DFT results

Formula, Space group, Method, Remark, Formation energy referenced to the Cmcm phases of Sr2Ta2O7 and Sr2Nb2O7 [meV/atom]
Sr2TaNbO7, "Amm2, #38", DFT (r2SCAN), doubtful: the cell and its end members may not have kept one structure, 0.182